DFT results

Pca2_1 Hf0.5Zr0.5O2 (001) slab in vacuum (2 cation layers), polarization along the c axis, alternating Hf/Zr layers, per 26 Å² surface cell: 2 adsorbed H2O per side, 1 H⁺ moved from the positive to the negative side by PBEsol on r2SCAN+rVV10 geometries (remark: not checked against measurements) -> surface energy (mean of both faces, relative to the crystal and free H2O at 0 K) -0.3 J/m2, energy relative to the bulk monoclinic (P21/c) phase and free H2O at 0 K -160.4 meV per cation, energy of the crystal that it was cut from relative to the bulk monoclinic (P21/c) phase 55.8 meV per cation
the gas-phase dissociative electron attachment e⁻ + GaH2Cl → GaH2⁻ + Cl by ωB97M-V//ωB97X-D3(BJ) (remark: not checked against measurements) -> thermochemical threshold energy at 0 K 3.37 eV
an isolated pair of neutral Te and La atoms, lowest electronic state found, relative to the separate atoms by scalar-relativistic LDA (remark: not checked against measurements) -> interaction energy (0.35 Å apart) 10392.3 eV, interaction energy (0.4 Å apart) 7207.1 eV, interaction energy (0.45 Å apart) 5148.2 eV, interaction energy (0.5 Å apart) 3752.2 eV, interaction energy (0.6 Å apart) 2047.1 eV, interaction energy (0.7 Å apart) 1228.8 eV
Ge-doped t-Hf0.5Zr0.5O2 (P42/nmc, 6.25% Ge on cation sites), in-plane cell vectors of the polar phase's (111) plane scaled by -2% biaxial strain, own orientation of lowest energy, one special quasi-random Hf15Zr15Ge2O64 cell by r2SCAN+rVV10 (remark: not checked against measurements; the tetragonal cell is distorted, and is tetragonal only on average) -> mean optical permittivity 4.83
bimolecular step Ti(CH3CH(CH2)CH3)(CH3)Cl2_ads + H_ads → Ti(CH3)Cl2_ads + CH3CH(CH3)CH3_ads on the Al-terminated Al3Ti(110) slab by optB88-vdW//rev-vdW-DF2 (remark: the same calculation in rev-vdW-DF2 missed its lab check) -> activation barrier from the separately adsorbed reactants 0.84 eV
polar orthorhombic (Pca2_1) ZrO2, Gd on 12.5% of cation sites, Ti on 6.25% of cation sites, compensating O vacancies on 3.12% of O sites, unstressed, disorder represented by a single Zr26Gd4Ti2O62 quasirandom cell by r2SCAN+rVV10 (remark: the polar phase is strongly distorted) -> volume per cation site 34.32 Å³, mean polar displacement of the anions from their fluorite sites 0.211 Å
hydroxylated m-ZrO2(-111) slab carrying 4.5 bridging OH per nm², reaction MoCl5 → MoCl4* + Cl* at a full inhibitor layer of butanethiol (bound by BuSH + OH* → C4H9S* + H2O; 3.0 per nm²), less one molecule per cell,, supercell area of 1.33 nm² by rev-vdW-DF2//r2SCAN+rVV10 (remark: not checked against measurements) -> reaction energy (from the separated reactants to the adsorbed products) -1.85 eV
δ-ZnCl2(100), reaction Zn* + NMe3(g) → Zn(NMe3)* at a top Zn atom (originally bonded to 4 Cl), 1.82 nm² cell by HSE06-D3(BJ)//r2SCAN+rVV10 (remark: not checked against measurements) -> reaction energy of the ligand's uptake -0.86 eV
m-HfO2(-111)-supported Ag_6 cluster (bare support), putative global minimum, unreacted with the surface by rev-vdW-DF2 (remark: the same calculation in r2SCAN+rVV10 missed its lab check) -> binding energy per atom against isolated adatoms (positive if bound) 1.13 eV, energy to detach one atom as an isolated adatom 1.75 eV, energy per atom relative to the bulk metal 0.95 eV, binding energy per atom against free atoms (positive if bound) 1.82 eV, energy to split into adsorbed clusters of 4 and 2 atoms 0.91 eV, energy to split into adsorbed clusters of 3 and 3 atoms 1.85 eV
amorphous SiO2 with 4.1 OH/nm², reaction O-H* + Ru(dmbd)(CO)3 → O-Ru(CO)3(dmbd·H)* (Ru(dmbd)(CO)3 = tricarbonyl(2,3-dimethylbutadiene)ruthenium) at a full inhibitor layer of butylphosphonic acid (bound by BuPO3H2 + OH* → PC4H10O3* + H2O; 3.4 per nm²), less one molecule per cell,, supercell area of 1.45 nm² by r2SCAN+rVV10 (remark: an unconfirmed saddle; one patch of a glass that a learned potential made; the slab has a lower form) -> reacting H-C distance at the transition state 1.24 Å, reacting Ru-O distance at the transition state 3.11 Å, reacting O-H distance at the transition state 1.56 Å, reacting Ru-C distance at the transition state 2.37 Å
Mo(110)-(2×1) with 0.5 ML of O in threefold hollow sites, F atom (in F5W; bonded to W, and to Mo of the surface; one of 2 alike) of the adsorbed product of the step WF6 → WF5* + F*, surface coverage 0.89 nm⁻² by r2SCAN+rVV10 (remark: the product may have lower forms) -> bond length F-W 2.16 Å, bond length F-Mo (to the surface) 2.13 Å, height above the adsorbate-free surface's top heavy atom 0.8 Å
clean TiN(100) surface, Mo(C6H6)2 adsorbed on a full inhibitor layer of acetylacetone (enol) (bound by Hacac → C5H7O2* + ½ H2; 3.4 per nm²), less one molecule per cell,, supercell area of 1.78 nm² by transition-state theory on r2SCAN+rVV10 (remark: not checked against measurements; a structure isn't fully relaxed; its electronic state is in doubt; with estimated vibrations) -> Arrhenius activation energy of molecular desorption (250 °C) 0.41 eV, log10 of the prefactor of molecular desorption in s⁻¹ (250 °C) 16.4, log10 of the rate constant of molecular desorption in s⁻¹ (150 °C) 11.5, log10 of the rate constant of molecular desorption in s⁻¹ (250 °C) 12.4, log10 of the rate constant of molecular desorption in s⁻¹ (350 °C) 13.1
amorphous multicomponent oxide with In, Ga and Zn cations in a mole ratio of 1:3:2, In atom (neighbours O at 2.07, 2.07, 2.12, 2.18 and 2.21 Å; nearest metal Zn at 3.03 Å; 4.06 Å from the defect) at an O vacancy (charge +1; the missing O was bonded to 2 In, 1 Ga and 1 Zn; nearest metals In at 1.7 Å, Ga at 1.8 Å, Zn at 2.6 Å, In at 2.6 Å and Ga at 3.7 Å) by r2SCAN (remark: a learned potential made the glass; this form is never the stable one in HSE06) -> net s spin on the atom (in its PAW sphere) -0.001 electrons, net p spin on the atom (in its PAW sphere) -0.001 electrons, net d spin on the atom (in its PAW sphere) 0.001 electrons
amorphous In-Ga-Zn oxide (In:Ga:Zn = 5:1:3), Zn atom (bonded to 5 O; 3.97 Å from the defect) at an O vacancy holding one H (charge +1; as H on metal; the missing O was bonded to 1 Ga and 2 Zn; nearest metals Ga at 1.9 Å, Zn at 2.0 Å, Zn at 2.3 Å, In at 3.0 Å and Ga at 3.4 Å) by LAK on r2SCAN geometries (remark: such values missed their lab check; a learned potential made the glass) -> quadrupole coupling C_Q of ⁶⁷Zn 19.5 MHz
amorphous multicomponent oxide with In, Ga and Zn cations in a mole ratio of 3:1:1, O atom (bonded to 3 In and 1 Zn; 2.85 Å from the defect) at interstitial H (charge -1; as a hydroxyl; nearest metals In at 2.5 Å, In at 2.6 Å, In at 2.7 Å, Zn at 2.8 Å and In at 2.8 Å) by HSE06 on r2SCAN geometries (remark: such values missed their lab check; a learned potential made the glass; metals trap two of the electrons, and in HSE06 such forms are almost never as stable as charge +1; includes a lasting rearrangement of the glass) -> quadrupole coupling C_Q of ¹⁷O 3.23 MHz
additional H atom in a-Ru50Ta50, averaged over the simulated samples, no tunneling contribution by PBEsol + harmonic transition-state theory on rescaled r2SCAN geometries and vibrations (remark: the same calculation in r2SCAN missed its lab check on diffusion barriers; for H in metallic glasses such barriers are mostly above the measured ones; a learned potential made the glass; may be off by several orders of magnitude) -> log10 of the diffusivity in m²/s (25 °C) -16.0, log10 of the diffusivity in m²/s (100 °C) -14.1, log10 of the diffusivity in m²/s (400 °C) -10.6
Al_Hf in an amorphous-HfO2 stack between TiN(001) electrodes carrying 5.2×10¹⁴ additional O per cm², in amorphous HfO2, 9.4 Å from the outermost electrode layer at interface 2, site with 7 O nearest neighbours, areal density 8.6×10¹³ cm⁻² by HSE06 (remark: one site in one model) -> charge state at the electrode's Fermi level -1 e, number of Bader electrons that the electrode gains from the defect -0.34, length of the Al atom's shortest bond, to O 1.78 Å, Bader charge of the Al atom 2.57 e
c-indium sesquioxide, complex formed by N on the O site and an interstitial H atom (N(O)–H(i)), charge +1, spin 1/2, about C1 symmetry, nucleus: N with 4 In at 2.15 to 2.55 Å, part of the defect and with the most spin by HSE06 (remark: this charge is never the stable one) -> net p spin on the atom (in its PAW sphere) 0.536 electrons
oxygen at the coincidence interface joining Rh(111) to bcc Ta(110), A = 0.75 nm² per solute, coincidence lattice of 6:5 surface meshes, azimuthal rotation 19.5°, Ta strained by -0.4% and -2.4% by r2SCAN (remark: this method missed its lab check; an idealized interface, with no sites tried inside the Ta; the host has moments that may be an artifact; the conductor would break within itself first) -> Rice-Wang change in the work of separation per solute atom (negative if embrittling) (solute on the Rh fracture surface) 1.43 eV, change in the work of separation per area (solute on the Rh fracture surface) 0.31 J/m²
SnF4(001), reaction Sn(hfac)2* + 2 F* → Sn vacancy + SnF2(hfac)2(g) at a top Sn atom (originally bonded to 6 F), 1.65 nm² cell by HSE06-D3(BJ)//r2SCAN+rVV10 (remark: not checked against measurements) -> desorption energy of the etch product 2.66 eV
Al3Ir intermetallic (space group P6_3/mmc, hexagonal), vacancy on the Al sublattice (V(Al)) by r2SCAN (remark: not checked against measurements; the crystal distorts easily, so it may depend on the cell) -> migration volume (in the basal plane) 0.0 Å³, Vineyard attempt frequency (in the basal plane) 1.2 THz, magnitude of the saddle's imaginary frequency (in the basal plane) 1.6 THz
non-crystalline In-Ga oxide of metal composition In:Ga = 3:1, Ga atom (bonded to 4 O; 3.83 Å from the defect) at interstitial H (charge +1; as a hydroxyl; nearest metals In at 2.6 Å, In at 2.6 Å, Ga at 2.8 Å, In at 2.8 Å and In at 3.2 Å) by r2SCAN (remark: not checked against measurements; a learned potential made the glass; includes a lasting rearrangement of the glass; without the cell's charged background, about 0.2 eV higher per unit of positive charge; with the core hole its sign may differ) -> initial-state Ga 1s binding-energy shift (relative to its element's mean in the defect-free film) -0.44 eV, initial-state Ga 1s binding-energy shift (relative to the same atom without the defect) 0.08 eV
Hf0.5Zr0.5O2:Y,Ga (P21/c monoclinic), Y on 3.12% and Ga on 3.12% of cation sites, compensating vacancies on 1.56% of O sites, unstressed, disorder represented by a single Hf15Zr15YGaO63 quasirandom cell by r2SCAN+rVV10 -> effective coordination number of Y 6.8, mean bond length of Y 2.252 Å, effective coordination number of Hf 6.7, mean bond length of Hf 2.129 Å, effective coordination number of Zr 6.6, mean bond length of Zr 2.133 Å
isolated neutral Ga–Sn diatomic system, lowest-energy spin-unrestricted solution found by scalar-relativistic r2SCAN (remark: spin-contaminated, so the true ground state's may differ) -> net number of unpaired spins (0.35 Å apart) 1
initially bare CoSi2(111), ending in a Si-Co-Si trilayer, after adsorbing 0.9 H per nm², cell area 1.10 nm² by r2SCAN+rVV10 (remark: from a provisional projection) -> mean ICOHP of the intact back bonds to Si before the modification (surface Co bonded to 1 H of the added atoms) -2.06 eV, mean ICOHP of the intact back bonds to Si after the modification (surface Co bonded to 1 H of the added atoms) -1.85 eV
HfO2 with the monoclinic P21/c structure and 6.25% cationic substitution by C, unstressed, disorder represented by a single Hf30C2O64 quasirandom cell by HSE06 (remark: not checked against measurements) -> mean optical permittivity 4.13
gaseous AlHPh⁺, singlet, cation of: hydrido(phenyl)aluminium by ωB97X-D3(BJ) -> Al-H distance (center to ligand) 1.555 Å, Al-C distance (center to ligand) 1.874 Å, C-Al-H angle 180 degrees
single Co atom on suspended single-layer 1H-MoTe2 with one V_Te in the top face, adatom arriving from the upper side, at its relaxed position by r2SCAN+rVV10 -> Bader charge of Co -0.05 e, Hirshfeld moment of Co 1.61 μB, net spin moment 1 μB, shortest Co-Mo distance 2.33 Å, shortest Co-Te distance 2.78 Å
the gas-phase reaction AlEt3(PMe3) → AlEt3 + PMe3 by PBE0-D3(BJ) (remark: this method missed its lab check) -> bond dissociation enthalpy at 298 K 105.3 kJ/mol, reaction entropy at 298 K and 1 bar 173 J/(mol K)
gaseous SnHI⁺, doublet, cation of: hydridoiodotin by ωB97X-D3(BJ) -> Sn-H distance 1.734 Å, Sn-I distance 2.554 Å, H-Sn-I angle 117 degrees
clean Ge(001)-(2×1) capped with a single atomic layer of Si, reaction PH3(g) → PH2* + H* (dissociative adsorption) at the two atoms of one dimer (bare Si and bare Si), surface supercell of 2.56 nm² by rev-vdW-DF2//r2SCAN+rVV10 (remark: r2SCAN+rVV10 missed its lab check on barriers) -> activation barrier (from the adsorbed state) 0.64 eV, transition-state energy (relative to the separated reactants) -0.42 eV, reverse barrier 1.66 eV
amorphous-Al2O3/SnO(001) stack, O atom (bonded to 3 Al at 1.79 to 1.99 Å; 1.6 Å into the amorphous Al2O3 from the interface) in a stack by r2SCAN ΔSCF on HSE06+D3(BJ) geometries (remark: atoms' shifts narrowly missed their lab check; one small model of the interface; includes this model's interface dipole) -> core-level O 1s binding-energy shift (relative to the mean line inside the SnO) 0.98 eV